Simulation summary

According to PBEsol, rutile TiO2 with 2 In for Ti and 2 interstitial Li in 8 formula units (lowest arrangement found, stress-free, space group C2, the ideal rutile cell's axes a ≤ b, single domain at 0 K and fixed strain) (remark: the same calculation in r2SCAN+rVV10 missed its lab check; the cell is polar, so this may be a frozen ferroelectric's response; undoped rutile TiO2 comes out much too soft) has a c-axis large-signal dielectric constant κ for a ±1 MV/cm field swing of 97.2, a ΔPc at 1 MV/cm (E ∥ c, stiffer sense) of 7.76 μC cm⁻², an energy-storage density W at E = 1 MV/cm (E ∥ c, stiffer polarity) of 3.75 J/cm³, a polarization change ΔP from 0 to 1 MV/cm along the softer of the ±c directions of 9.27 μC cm⁻² and an energy storage density at 1 MV/cm in the softer direction along the c axis of 4.76 J/cm³.
According to PBEsol, TiO₂ (rutile) ((101) film coherently strained to MoO₂, space group P1, axes of the ideal rutile cell, single domain at 0 K and constant strain) (remark: the same calculation in r2SCAN+rVV10 missed its lab check; undoped rutile TiO2 comes out much too soft) has an out-of-plane dielectric constant between fields of ±1 MV/cm of 138, a polarisation response to a 1 MV/cm field normal to the film, in the less polarisable sense of 12.05 μC cm⁻² and an ESD (1 MV/cm, field normal to film, stiffer sense) of 6.05 J/cm³.
At the LDA level, anatase-type TiO₂ containing 1 oxygen vacancy and 2 Ti-site Al for every 12 formula units (lowest-energy arrangement identified, zero stress, space group C2/m, ideal anatase setting with a ≤ b, monodomain, clamped (constant-strain) response at 0 K) (remark: the same calculation in r2SCAN+rVV10 missed its lab check) shows a b-axis large-signal dielectric constant κ for a ±1 MV/cm field swing of 35.4, an induced polarization ΔP along b at E = 1 MV/cm of 3.05 μC cm⁻² and an energy storage density at 1 MV/cm along b of 1.52 J/cm³.
According to PBEsol, a perovskite-type SrTiO₃/CaZrO₃ superlattice with (111) interfaces (2 and 2 cation planes in turn, stress-free, space group R3, pseudocubic axes a ≤ b ≤ c, single domain at 0 K and fixed strain) (remark: the same calculation in r2SCAN+rVV10 missed its lab check; the cell is polar, so this may be a frozen ferroelectric's response; omits the quantum motion that keeps real SrTiO3 non-polar) has an εr (E ⊥ layers, between ±1 MV/cm) of 37.7, a polarization induced by 1 MV/cm (normal to the layers, in the stiffer sense) of 3.11 μC/cm², an energy density stored at 1 MV/cm (normal to the layers, in the stiffer sense) of 1.54 J/cm³, a polarization induced by 1 MV/cm (normal to the layers, in the softer sense) of 3.39 μC/cm² and an energy density stored at 1 MV/cm (normal to the layers, in the softer sense) of 1.72 J/cm³.
At the PBEsol level, Ba-substituted perovskite SrTiO₃ (3 Ba on Sr sites per 4 formula units) (lowest arrangement found, (001) film clamped to the lattice of SrMoO3, space group Pm, pseudocubic axes a ≤ b, single domain at 0 K and fixed strain) (remark: the same calculation in r2SCAN+rVV10 missed its lab check; for one orientation of the dopants; the cell is polar, so this may be a frozen ferroelectric's response; omits the quantum motion that keeps real SrTiO3 non-polar) shows an out-of-plane dielectric constant between fields of ±1 MV/cm of 59.4, a polarisation response to a 1 MV/cm field normal to the film, in the less polarisable sense of 4.20 μC cm⁻² and an ESD (1 MV/cm, field normal to film, stiffer sense) of 2.02 J/cm³.
At the PBEsol level, rutile TiO2 ((110) film at -1% biaxial strain, space group Imma, the ideal rutile cell's axes a ≤ b, single domain at 0 K and fixed strain) (remark: the same calculation in r2SCAN+rVV10 missed its lab check; seems to include a switch that may be irreversible; undoped rutile TiO2 comes out much too soft) shows an out-of-plane dielectric constant between fields of ±1 MV/cm of 287, a through-thickness polarization induced by a 1 MV/cm field of 25.30 μC cm⁻² and an electrostatic energy density stored at 1 MV/cm along the film normal of 11.27 J/cm³.
According to LDA, perovskite-structured LaAlO₃ ((001) film at +1% biaxial strain, space group Imma, pseudocubic axes a ≤ b, single domain at 0 K and fixed strain) (remark: not checked against measurements) has an out-of-plane dielectric constant between fields of ±1 MV/cm of 24.2, a through-thickness polarization induced by a 1 MV/cm field of 2.06 μC cm⁻² and an electrostatic energy density stored at 1 MV/cm along the film normal of 1.03 J/cm³.
According to PBEsol, anatase TiO2 with 4 interstitial H and 1 Ti vacancy in 16 formula units (lowest arrangement found, stress-free, space group P-4, the ideal anatase cell's axes a ≤ b, single domain at 0 K and fixed strain) (remark: the same calculation in r2SCAN+rVV10 missed its lab check) has a b-axis large-signal dielectric constant κ for a ±1 MV/cm field swing of 63.3, an induced polarization ΔP along b at E = 1 MV/cm of 5.52 μC cm⁻² and an energy storage density at 1 MV/cm along b of 2.71 J/cm³.
At the LDA level, perovskite-structured CaTiO₃ (-1% biaxially strained (001) film, P21/m structure, pseudo-cubic axes a ≤ b, single-domain fixed-strain response at 0 K) (remark: the same calculation in r2SCAN+rVV10 missed its lab check; functionals disagree on whether it's polar; r2SCAN+rVV10 overestimates undoped CaTiO3's permittivity) shows an out-of-plane dielectric constant between fields of ±1 MV/cm of 191, a through-thickness polarization induced by a 1 MV/cm field of 16.86 μC cm⁻² and an electrostatic energy density stored at 1 MV/cm along the film normal of 5.62 J/cm³.
According to PBEsol, perovskite-structured BaZrO₃ (-1% biaxially strained (001) film, I4/mcm structure, pseudo-cubic axes a ≤ b, single-domain fixed-strain response at 0 K) (remark: not checked against measurements) has an out-of-plane dielectric constant between fields of ±1 MV/cm of 54.2, a through-thickness polarization induced by a 1 MV/cm field of 4.71 μC cm⁻² and an electrostatic energy density stored at 1 MV/cm along the film normal of 2.34 J/cm³.
According to PBEsol, B1 MgO (stress-free, space group Fm-3m, pseudocubic axes a ≤ b ≤ c, single domain at 0 K and fixed strain) (remark: not checked against measurements; r2SCAN+rVV10 misses the rise in permittivity seen in real (Be,Mg)O films) has a c-axis large-signal dielectric constant κ for a ±1 MV/cm field swing of 10.1, a polarization change ΔP along c under an applied field of 1 MV/cm of 0.80 μC cm⁻² and a stored energy density ∫E dP from 0 to 1 MV/cm along c of 0.40 J/cm³.
According to PBEsol, perovskite-structured BaTiO₃ (-2% biaxially strained (001) film, P4mm structure, pseudo-cubic axes a ≤ b, single-domain fixed-strain response at 0 K) (remark: the same calculation in r2SCAN+rVV10 missed its lab check; the cell is polar, so this may be a frozen ferroelectric's response) has an out-of-plane dielectric constant between fields of ±1 MV/cm of 23.5, a polarisation response to a 1 MV/cm field normal to the film, in the less polarisable sense of 1.95 μC cm⁻² and an ESD (1 MV/cm, field normal to film, stiffer sense) of 0.96 J/cm³.
According to LDA, La/Al co-doped SrTiO₃ perovskite (1 La replacing Sr and 1 Al replacing Ti per 4 f.u.) (lowest-energy configuration found, (001) film under +1% biaxial strain, space group P1, pseudocubic axes with a ≤ b, single domain, constant strain, 0 K) (remark: the same calculation in r2SCAN+rVV10 missed its lab check; for one orientation of the dopants; the cell is polar, so this may be a frozen ferroelectric's response; omits the quantum motion that keeps real SrTiO3 non-polar) has an out-of-plane dielectric constant between fields of ±1 MV/cm of 53.0, a polarisation response to a 1 MV/cm field normal to the film, in the less polarisable sense of 4.56 μC cm⁻² and an ESD (1 MV/cm, field normal to film, stiffer sense) of 2.27 J/cm³.
According to r²SCAN+rVV10 with PBEsol's Born charges and ε∞, Ba-substituted perovskite SrTiO₃ (3 Ba on Sr sites per 4 formula units) (lowest arrangement found, (111) film at -2% biaxial strain, space group Pm, pseudocubic axes a ≤ b ≤ c, single domain at 0 K and fixed strain) (remark: this method missed its lab check; functionals disagree on how polar it is; for one orientation of the dopants; seems to include a switch that may be irreversible; the cell is polar, so this may be a frozen ferroelectric's response; omits the quantum motion that keeps real SrTiO3 non-polar) has an out-of-plane dielectric constant between fields of ±1 MV/cm of 367, a polarisation response to a 1 MV/cm field normal to the film, in the less polarisable sense of 5.14 μC cm⁻² and an ESD (1 MV/cm, field normal to film, stiffer sense) of 2.45 J/cm³.
According to PBEsol, an anatase TiO₂ supercell of 8 formula units with 2 Y and 1 W substituting for Ti (lowest-energy config. found, stress = 0, SG P1, ideal anatase axes, a ≤ b, single domain, const. strain, T = 0 K) (remark: the same calculation in r2SCAN+rVV10 missed its lab check; the anatase cell is partly reconstructed; seems to include a switch that may be irreversible; the cell is polar, so this may be a frozen ferroelectric's response) has a b-axis large-signal dielectric constant κ for a ±1 MV/cm field swing of 95.5, an induced polarisation along the b axis at 1 MV/cm, in the stiffer sense of 3.05 μC cm⁻², a stored energy density U under an electric field of 1 MV/cm in the less polarizable sense along b of 1.47 J/cm³, an induced dipole moment per unit volume at 1 MV/cm along the dielectrically softer sense of b of 13.68 μC cm⁻² and an energy-storage density W at E = 1 MV/cm (E ∥ b, softer polarity) of 2.50 J/cm³.
According to LDA, rutile TiO2 ((111) film strained 50% of the way to the lattice of RuO2, space group C2/m, the ideal rutile cell's axes a ≤ b, single domain at 0 K and fixed strain) (remark: the same calculation in r2SCAN+rVV10 missed its lab check; its symmetry isn't settled; undoped rutile TiO2 comes out much too soft) has an out-of-plane dielectric constant between fields of ±1 MV/cm of 245, a through-thickness polarization induced by a 1 MV/cm field of 21.59 μC cm⁻² and an electrostatic energy density stored at 1 MV/cm along the film normal of 8.92 J/cm³.